Simulation summary

Q: What does r2SCAN give for trigonal WGeC2 (No. 156) (using the WSiC2 cell parameters)?
A: The resistivity times mean free path, ρλ (in the basal plane) is 17.22 10⁻¹⁶ Ω m² and the resistivity times mean free path, ρλ (along c) is 19.46 10⁻¹⁶ Ω m².

Task: estimate the PBEsol result for hcp Li (No. 194) (-3% strain applied along the [0001] axis).
Answer: resistivity times mean free path, ρλ (in the basal plane) 9.943 10⁻¹⁶ Ω m² and resistivity times mean free path, ρλ (along c) 9.141 10⁻¹⁶ Ω m²

Q: What does LDA give for Ag (under biaxial strain of -1.5% in the (001) plane)?
A: The resistivity times mean free path, ρλ (in the basal plane) is 8.232 10⁻¹⁶ Ω m², the resistivity times mean free path, ρλ (along c) is 8.154 10⁻¹⁶ Ω m², the energy relative to the unstrained cell is 2.147 meV/atom and the mean in-plane stress, positive in tension is -1.554 GPa.

Task: estimate the r2SCAN result for AlB2-type MgB2 (P6/mmm) (at 5 GPa).
Answer: resistivity times mean free path, ρλ (in the basal plane) 8.493 10⁻¹⁶ Ω m² and resistivity times mean free path, ρλ (along c) 10.65 10⁻¹⁶ Ω m²

Q: What does PBEsol give for tetragonal LaC2 (No. 139) (under biaxial strain of +2.4% in the (001) plane, other dimensions fixed)?
A: The resistivity times mean free path, ρλ (in the basal plane) is 14.92 10⁻¹⁶ Ω m², the resistivity times mean free path, ρλ (along c) is 9.419 10⁻¹⁶ Ω m², the energy relative to the unstrained cell is 12.66 meV/atom and the mean in-plane stress, positive in tension is 4.824 GPa.

Task: estimate the PBEsol result for tetragonal Cu2Sc (No. 139).
Answer: resistivity times mean free path, ρλ (in the basal plane) 12.50 10⁻¹⁶ Ω m² and resistivity times mean free path, ρλ (along c) 15.25 10⁻¹⁶ Ω m²

Q: What does PBEsol give for hexagonal YSi2 (No. 191)?
A: The resistivity times mean free path, ρλ (in the basal plane) is 6.798 10⁻¹⁶ Ω m² and the resistivity times mean free path, ρλ (along c) is 11.12 10⁻¹⁶ Ω m².

Q: What does LDA (VWN) give for Cu (ε = +3% along [111], all other strain components zero)?
A: The resistivity times mean free path, ρλ (in the basal plane) is 6.637 10⁻¹⁶ Ω m² and the resistivity times mean free path, ρλ (along c) is 6.703 10⁻¹⁶ Ω m².

Task: estimate the PBEsol result for rock-salt LaTe (Fm-3m) (-4.5% biaxial strain in the (111) plane).
Answer: resistivity times mean free path, ρλ (in the basal plane) 14.86 10⁻¹⁶ Ω m², resistivity times mean free path, ρλ (along c) 14.63 10⁻¹⁶ Ω m², energy relative to the unstrained cell 16.20 meV/atom and mean in-plane stress, positive in tension -1.866 GPa

Task: estimate the r2SCAN result for rhombohedral Mo3Nb2 (No. 166).
Answer: resistivity times mean free path, ρλ (in the basal plane) 8.095 10⁻¹⁶ Ω m², resistivity times mean free path, ρλ (along c) 8.983 10⁻¹⁶ Ω m², Poisson's ratio (Hill average) 0.331, longitudinal speed of sound in a polycrystal 6.056 km/s, transverse speed of sound in a polycrystal 3.047 km/s and elastic Debye temperature 399.6 K
Measurements on Nb0.4Mo0.6 (alloy, bcc, Im-3m) find a Debye temperature of 429.4 K (calorimetric).